DFT results

Task: estimate the LAK on r2SCAN geometries result for an In atom (neighbours O at 2.10, 2.11, 2.15, 2.19 and 2.22 Å; nearest metal Ga at 3.01 Å; 7.28 Å from the defect) at an O vacancy holding one H (charge 0; as H on metal; the missing O was bonded to 1 Ga and 3 Zn; nearest metals Ga at 1.6 Å, Zn at 1.8 Å, Zn at 2.2 Å, Zn at 3.7 Å and Zn at 3.8 Å) in amorphous InGaZnO4 of low density (4.75 g/cm³) (remark: a learned potential made the glass; this form is never the stable one in HSE06).
Answer: integrated s spin density within the atom's PAW sphere 0.003 electrons, spin-up minus spin-down p occupancy of the atom's PAW sphere 0.002 electrons and d contribution to the atomic spin moment inside the PAW sphere 0.000 electrons